| Compound | Symmetry | System | Functional | Remark | Result |
|---|---|---|---|---|---|
| TmAgSi | P-62m | face: (0 0 1) | r²SCAN | - | mean surface energy of the equilibrium shape 1.42 J/m²; flatness of the equilibrium shape 1.04; elongation of the equilibrium shape 1; sphericity of the equilibrium shape 0.95; formation energy of a 5 nm particle -0.425 eV per atom; share of the equilibrium shape on {0001} 0.0 % |
| RbLiO | Pnma | - | r²SCAN | - | mean surface energy of the equilibrium shape 0.41 J/m²; share of the equilibrium shape on its main form of face 28 %; flatness of the equilibrium shape 1.48; elongation of the equilibrium shape 1.13; sphericity of the equilibrium shape 0.91; formation energy of a 5 nm particle -1.464 eV per atom |
| Sm<sub>4</sub>Ni<sub>6</sub>Si<sub>6</sub>I | P-4m2 | - | r²SCAN | - | mean surface energy of the equilibrium shape 0.75 J/m²; share of the equilibrium shape on its main form of face 64 %; flatness of the equilibrium shape 3.68; elongation of the equilibrium shape 1; sphericity of the equilibrium shape 0.70; formation energy of a 5 nm particle -0.744 eV per atom |
| Rb<sub>2</sub>S<sub>2</sub> | P-62m | - | r2SCAN+rVV10 | with most of the surface rearranged | mean surface energy of the equilibrium shape 0.31 J/m²; share of the equilibrium shape on its main form of face 49 %; flatness of the equilibrium shape 1; elongation of the equilibrium shape 1.02; sphericity of the equilibrium shape 0.94; formation energy of a 5 nm particle -1.019 eV per atom |
| RbWO3 | Pm-3m | - | r²SCAN | with most of the surface rearranged | mean surface energy of the equilibrium shape 0.86 J/m²; flatness of the equilibrium shape 1; elongation of the equilibrium shape 1; sphericity of the equilibrium shape 0.96; formation energy of a 5 nm particle -2.137 eV per atom |
| TiSn<sub>6</sub>O<sub>8</sub> | F-43m | - | r²SCAN | - | mean surface energy of the equilibrium shape 0.33 J/m²; share of the equilibrium shape on its main form of face 100 %; flatness of the equilibrium shape 1; elongation of the equilibrium shape 1; sphericity of the equilibrium shape 0.90; formation energy of a 5 nm particle -1.662 eV per atom |
| zeta-Nb<sub>2</sub>O<sub>5</sub> | - | - | r²SCAN | - | mean surface energy of the equilibrium shape 0.88 J/m²; share of the equilibrium shape on its main form of face 33 %; flatness of the equilibrium shape 1.08; elongation of the equilibrium shape 1.33; sphericity of the equilibrium shape 0.90; formation energy of a 5 nm particle -2.801 eV per atom |
| rock-salt KF | - | - | r²SCAN | - | mean surface energy of the equilibrium shape 0.23 J/m²; share of the equilibrium shape on its main form of face 100 %; flatness of the equilibrium shape 1; elongation of the equilibrium shape 1; sphericity of the equilibrium shape 0.81; formation energy of a 5 nm particle -2.900 eV per atom |
| BiInO3 | I4/m | - | r²SCAN | - | mean surface energy of the equilibrium shape 0.40 J/m²; share of the equilibrium shape on its main form of face 48 %; flatness of the equilibrium shape 1.2; elongation of the equilibrium shape 1; sphericity of the equilibrium shape 0.89; formation energy of a 5 nm particle -1.348 eV per atom |
| NaHf<sub>5</sub>Ti<sub>2</sub>Si<sub>7</sub>Te<sub>7</sub> | C2/c | - | r²SCAN | - | mean surface energy of the equilibrium shape 0.29 J/m²; share of the equilibrium shape on its main form of face 79 %; flatness of the equilibrium shape 7.27; elongation of the equilibrium shape 1.06; sphericity of the equilibrium shape 0.52; formation energy of a 5 nm particle -0.666 eV per atom |
| CrB-type ZrSi | - | - | r²SCAN | - | mean surface energy of the equilibrium shape 1.73 J/m²; share of the equilibrium shape on its main form of face 72 %; flatness of the equilibrium shape 1.01; elongation of the equilibrium shape 1.22; sphericity of the equilibrium shape 0.89; formation energy of a 5 nm particle -0.724 eV per atom |
| CsMgAlS<sub>3</sub> | C222<sub>1</sub> | - | r2SCAN+rVV10 | - | mean surface energy of the equilibrium shape 0.23 J/m²; share of the equilibrium shape on its main form of face 66 %; flatness of the equilibrium shape 1.11; elongation of the equilibrium shape 3.06; sphericity of the equilibrium shape 0.75; formation energy of a 5 nm particle -1.394 eV per atom |
| Cs<sub>2</sub>Ca<sub>6</sub>Au<sub>2</sub>PbSb<sub>3</sub> | P4mm | - | r2SCAN+rVV10 | - | mean surface energy of the equilibrium shape 0.37 J/m²; share of the equilibrium shape on its main form of face 59 %; flatness of the equilibrium shape 3.22; elongation of the equilibrium shape 1; sphericity of the equilibrium shape 0.73; formation energy of a 5 nm particle -0.796 eV per atom |
| cuprite (Cu<sub>2</sub>O) | - | - | r²SCAN | with most of the surface rearranged | mean surface energy of the equilibrium shape 0.86 J/m²; flatness of the equilibrium shape 1; elongation of the equilibrium shape 1; sphericity of the equilibrium shape 0.92; formation energy of a 5 nm particle -0.398 eV per atom |
| Ti5KO4Te2 | P4/mmm, #123 | - | r²SCAN | - | mean surface energy of the equilibrium shape 0.52 J/m²; share of the equilibrium shape on its main form of face 54 %; flatness of the equilibrium shape 2.76; elongation of the equilibrium shape 1; sphericity of the equilibrium shape 0.77; formation energy of a 5 nm particle -2.109 eV per atom |
| Zr<sub>4</sub>TlB<sub>7</sub> | P-6m2 | face: (1 1 0) | r²SCAN | - | mean surface energy of the equilibrium shape 0.92 J/m²; share of the equilibrium shape on its main form of face 77 %; elongation of the equilibrium shape 1 |
| LiZr<sub>3</sub>Pt<sub>2</sub>N | Fd-3m | - | r²SCAN | - | mean surface energy of the equilibrium shape 1.61 J/m²; flatness of the equilibrium shape 1; elongation of the equilibrium shape 1; sphericity of the equilibrium shape 0.93; formation energy of a 5 nm particle -1.009 eV per atom |
| Zr<sub>2</sub>Se | P4/nmm | - | r²SCAN | - | mean surface energy of the equilibrium shape 0.60 J/m²; share of the equilibrium shape on its main form of face 68 %; flatness of the equilibrium shape 3.95; elongation of the equilibrium shape 1; sphericity of the equilibrium shape 0.66; formation energy of a 5 nm particle -0.839 eV per atom |
| K<sub>2</sub>NiO<sub>3</sub> | Pnma | - | r2SCAN+U | - | mean surface energy of the equilibrium shape 0.32 J/m²; share of the equilibrium shape on its main form of face 84 %; flatness of the equilibrium shape 1.38; formation energy of a 5 nm particle -1.154 eV per atom |
| ThAsS | P4/nmm | - | r²SCAN | - | mean surface energy of the equilibrium shape 0.75 J/m²; share of the equilibrium shape on its main form of face 40 %; flatness of the equilibrium shape 1.32; elongation of the equilibrium shape 1; sphericity of the equilibrium shape 0.91; formation energy of a 5 nm particle -1.621 eV per atom |
| Zr8Ga3Ge11AsTe | Amm2 | - | r²SCAN | - | mean surface energy of the equilibrium shape 0.80 J/m²; share of the equilibrium shape on its main form of face 59 %; flatness of the equilibrium shape 2.97; elongation of the equilibrium shape 1.17; sphericity of the equilibrium shape 0.74; formation energy of a 5 nm particle -0.531 eV per atom |
| Rh2O3(II)-type In<sub>2</sub>O<sub>3</sub> | - | - | r2SCAN+rVV10 | - | mean surface energy of the equilibrium shape 1.66 J/m²; share of the equilibrium shape on its main form of face 25 %; flatness of the equilibrium shape 1.06; elongation of the equilibrium shape 1.03; sphericity of the equilibrium shape 0.96; formation energy of a 5 nm particle -1.723 eV per atom |
| TiSiS | P4/nmm | - | r²SCAN | - | mean surface energy of the equilibrium shape 0.72 J/m²; share of the equilibrium shape on its main form of face 59 %; flatness of the equilibrium shape 3.2; elongation of the equilibrium shape 1; sphericity of the equilibrium shape 0.74; formation energy of a 5 nm particle -0.958 eV per atom |
| Rb<sub>2</sub>Mg<sub>5</sub>B<sub>4</sub>N<sub>8</sub> | C2/c | - | r²SCAN | - | mean surface energy of the equilibrium shape 0.38 J/m²; share of the equilibrium shape on its main form of face 63 %; flatness of the equilibrium shape 3.73; formation energy of a 5 nm particle -0.899 eV per atom |
| Sr<sub>3</sub>Sc<sub>4</sub>Zn<sub>10</sub> | P-6m2 | - | GGA-PBEsol | - | mean surface energy of the equilibrium shape 0.64 J/m²; share of the equilibrium shape on its main form of face 61 %; flatness of the equilibrium shape 3.13; elongation of the equilibrium shape 1; sphericity of the equilibrium shape 0.74; formation energy of a 5 nm particle -0.171 eV per atom |
| Ca<sub>2</sub>Fe<sub>2</sub>O<sub>5</sub> | R-3m | - | r2SCAN+U | - | mean surface energy of the equilibrium shape 0.72 J/m²; share of the equilibrium shape on its main form of face 70 %; flatness of the equilibrium shape 1.27; elongation of the equilibrium shape 1; sphericity of the equilibrium shape 0.84; formation energy of a 5 nm particle -2.292 eV per atom |
| Ta<sub>8</sub>Ni<sub>33</sub>Te<sub>8</sub> | P4mm | - | r²SCAN | - | mean surface energy of the equilibrium shape 0.41 J/m²; share of the equilibrium shape on its main form of face 84 %; flatness of the equilibrium shape 9.02; elongation of the equilibrium shape 1; sphericity of the equilibrium shape 0.46 |
| CsHf<sub>8</sub>N<sub>10</sub> | R-3m | - | r2SCAN+rVV10 | - | mean surface energy of the equilibrium shape 0.76 J/m²; share of the equilibrium shape on its main form of face 67 %; flatness of the equilibrium shape 4.77; elongation of the equilibrium shape 1; sphericity of the equilibrium shape 0.59; formation energy of a 5 nm particle -1.694 eV per atom |
| rutile CrO<sub>2</sub> | - | - | r²SCAN | - | mean surface energy of the equilibrium shape 1.13 J/m²; share of the equilibrium shape on its main form of face 45 %; flatness of the equilibrium shape 1; elongation of the equilibrium shape 1.19; sphericity of the equilibrium shape 0.93; formation energy of a 5 nm particle -2.099 eV per atom |
| ScAsSe | P4/nmm | - | r²SCAN | - | mean surface energy of the equilibrium shape 0.50 J/m²; share of the equilibrium shape on its main form of face 41 %; flatness of the equilibrium shape 1.55; elongation of the equilibrium shape 1; sphericity of the equilibrium shape 0.89; formation energy of a 5 nm particle -1.302 eV per atom |
| Rb<sub>4</sub>Sn<sub>2</sub>Te<sub>7</sub> | C2/c | - | r2SCAN+rVV10 | - | mean surface energy of the equilibrium shape 0.19 J/m²; share of the equilibrium shape on its main form of face 32 %; flatness of the equilibrium shape 1.39; elongation of the equilibrium shape 1.3; sphericity of the equilibrium shape 0.87; formation energy of a 5 nm particle -0.695 eV per atom |
| antiperovskite Ti<sub>3</sub>TlC | - | - | r²SCAN | - | mean surface energy of the equilibrium shape 2.05 J/m²; share of the equilibrium shape on its main form of face 53 %; flatness of the equilibrium shape 1; elongation of the equilibrium shape 1; sphericity of the equilibrium shape 0.94; formation energy of a 5 nm particle -0.285 eV per atom |